Task: estimate the r2SCAN+rVV10 result for the (001) NiSiO3 surface [C2/c, #15] (7.3 Å thick layer).
Answer: largest spin moment on one atom 1.690 μB

Task: estimate the SevenNet-l3i5+D3(BJ) (machine-learned potential) result for nitrogen-site phosphorus (site 1 of 2) in CaSiN2 [Pna21, #33] (substitution level 1/16).
Answer: substitution energy 2.75 eV

Q: What does r2SCAN meta-GGA give for the (001) VCr2Pt8 surface [Immm, #71] (5.8 Å thick layer)?
A: The density of states within about 0.2 eV of the Fermi level is 0.738 states/eV per atom, the spin polarisation near the Fermi level is 48.39 % and the largest spin moment on one atom is 3.398 μB.

Q: What does DFT (PBEsol) give for FeCo2Ge [Fm-3m]?
A: The density of states within about 0.4 eV of the Fermi level is 1.171 states/eV per atom, the spin polarisation near the Fermi level is -69.26 %, the largest spin moment on one atom is 2.730 μB, the magnetocrystalline anisotropy (positive for an easy axis) is 0.000 meV/atom, the magnetocrystalline anisotropy per volume (positive for an easy axis) is 0.000 MJ/m³ and the orbital moment of the most magnetic element is 0.070 μB.

Task: estimate the vdW-DF-C09 result for Mo substituting for Ag in AgC2N3 [Pnma] (1 in 8) (remark: doubtful: differences from other cells or methods may come from unequal k-meshes, smearings or other settings).
Answer: largest spin moment on one atom 3.594 μB

Q: What does DFT-LDA give for the (110) HfTiSi4 surface [Pmma, #51] (7.6 Å thick layer) (remark: doubtful: it includes the strain energy of another functional's geometry)?
A: The surface energy is 2.03 J/m².

Task: estimate the PET-OMAD-S (machine-learned potential) result for neutral titanium on the tantalum site (site 1 of 2) in Ta2TiC3 [P-3m1, #164] (pure-element reservoirs, 48-atom supercell).
Answer: formation energy -0.94 eV

Q: What does DFT (PBEsol) give for tungsten-site niobium in WCrFe [Imma, #74] (substitution level 1/12)?
A: The density of states within about 0.4 eV of the Fermi level is 1.203 states/eV per atom.

Task: estimate the DFT (PBEsol) result for a neutral vacant germanium site (next to 5 Ge, 2 Mo and 3 Ti) in TiMo2Ge6 [C222, #21] (periodic cell with 36 atoms).
Answer: density of states within about 0.4 eV of the Fermi level 0.428 states/eV per atom

Q: What does DFT (PBEsol) give for Mn8FeNi3As4 [P-43m, #215]?
A: The density is 8.749 g/cm³, the mean distance to the nearest neighbour is 2.454 Å, the lattice constant a is 5.691 Å, the mean distance from Fe to its 8 nearest neighbours is 2.447 Å and the mean distance from Ni to its 8 nearest neighbours is 2.470 Å.

Q: What does r2SCAN meta-GGA give for Hf6NbC7 [R-3m, #166]?
A: The lattice constant a is 3.264 Å and the lattice constant c is 55.98 Å.

Task: estimate the HSE06 hybrid DFT result for a neutral vacant indium site in In4AsSb3 [I-42m, #121] (pure-element reservoirs, 32-atom supercell) (remark: doubtful: it includes the strain energy of another functional's geometry).
Answer: formation energy 3.40 eV

Q: What does N12 give for Ca3Cu3Ga6SnSi2 [C2] (remark: doubtful: it includes the strain energy of another functional's geometry)?
A: The formation energy is -0.35 eV per atom.

Task: estimate the r2SCAN meta-GGA result for Ag6BiSbS4Se4 [P1, #1].
Answer: density 5.664 g/cm³, mean distance to the nearest neighbour 2.499 Å, lattice constant a 7.216 Å, lattice constant b 7.252 Å, lattice constant c 8.424 Å and mean distance from Sb to its 4 nearest neighbours 2.467 Å

Q: What does HSE06 hybrid DFT give for Zn8SeTe7 [Pmm2, #25]?
A: The formation energy is -0.64 eV per atom.

Q: What does HISS give for RuCo2Ni3Al6 [P2/m, #10]?
A: The density of states within about 0.4 eV of the Fermi level is 0.234 states/eV per atom, the spin polarisation near the Fermi level is 6.92 % and the largest spin moment on one atom is 1.433 μB.

Q: What does r2SCAN meta-GGA give for the (100) Ti5As2S surface [Pbam, #55] (10.2 Å thick layer)?
A: The work function is 3.71 eV.

Q: What does HSE06 hybrid DFT give for a neutral vacant carbon site in Ge5C [P-3m1, #164] (36-atom host supercell, Ge-rich regime) (remark: doubtful: it includes the strain energy of another functional's geometry)?
A: The formation energy is 0.87 eV.

Q: What does rVV10 give for NbWS2Se2 [C2/m, #12]?
A: The density of states within about 0.4 eV of the Fermi level is 0.540 states/eV per atom, the shear modulus (Hill average) is 24.95 GPa, the Young's modulus (Hill average) is 64.22 GPa and the Poisson's ratio (Hill average) is 0.287.

Q: What does DFT-LDA give for a neutral As vacancy (next to 2 Ga and 2 In) in InGa7As2Sb6 [P1] (32-atom cell, from the pure elements) (remark: doubtful: it includes the strain energy of another functional's geometry)?
A: The formation energy is 2.51 eV.

Q: What does HSE06 hybrid DFT give for the (110) Au3In2Bi2 surface [C2/m, #12] (8.1 Å thick layer)?
A: The theoretical band gap is 0.00 eV.

Task: estimate the r2SCAN meta-GGA result for the (100) NbAs2 surface [C2/m, #12] (16.3 Å thick layer).
Answer: work function 4.92 eV

Q: What does DFT (PBEsol) give for boron-site gallium (9-fold site) in HfNb2B4 [Immm, #71] (substitution level 1/20)?
A: The substitution energy is 2.42 eV.

Q: What does r2SCAN meta-GGA give for the (110) NbCo2Cu surface [Fm-3m, #225] (4.1 Å thick layer)?
A: The surface energy is 2.47 J/m².

Q: What does DFT (PBEsol) give for the (010) Cr2O3 surface [Immm, #71] (5.8 Å thick layer) (remark: not the ground state)?
A: The net magnetic moment is 1.20 μB per atom.

Task: estimate the HSE06+D3(BJ) result for neutral iodine on the ruthenium site in RuI3 [P63/mcm, #193] (24-atom host supercell, I-rich regime) (remark: doubtful: it includes the strain energy of another functional's geometry).
Answer: formation energy -0.72 eV

Q: What does HSE06 hybrid DFT give for a (11-20) film of BaLaAu4 (slab thickness of about 7 Å, indexed in the ordered cell, Au atoms nearest the surface replaced with Pt)?
A: The theoretical band gap is 0.00 eV.

Task: estimate the MVS result for Cu2ZnGeSe4 [Fmm2, #42].
Answer: onset of strong absorption (10 per μm) 1.637 eV, reflectance at 589 nm 24.31 %, refractive index at 589 nm 2.738, extinction coefficient at 589 nm 0.705, refractive index at 193 nm 2.324 and extinction coefficient at 193 nm 1.696

Task: estimate the DFT (PBEsol) result for the (111) SmTl3 surface [Pm-3m, #221] (8.2 Å thick layer).
Answer: mean distance to the nearest neighbour 3.315 Å, distance between the film's outermost nuclei 5.533 Å and shortest distance between two atoms 3.270 Å

Q: What does r2SCAN+D3(BJ)-ATM give for oxygen-site nitrogen (site 3 of 3) in WTi3O8 [C2, #5] (substitution level 1/24)?
A: The density of states within about 0.4 eV of the Fermi level is 0.397 states/eV per atom, the spin polarisation near the Fermi level is 51.81 %, the net spin moment of the cell is 3.738 μB and the largest spin moment on one atom is 0.340 μB.

Q: What does HSE06 hybrid DFT give for a neutral N vacancy (site 3 of 3) in In3Al2N5 [R-3m] (40-atom cell)?
A: The theoretical widest gap near the Fermi level is 1.572 eV and the theoretical gap between filled and empty levels is 0.000 eV.
When Al0.40In0.60N (alloy, P63mc) is measured, the optical gap is 2.3 eV (film, 298 K, apparent gap, high residual carrier concentration, optical transmittance).

Task: estimate the HSE06 hybrid DFT result for NbVO5 [P-1, #2].
Answer: theoretical band gap 3.04 eV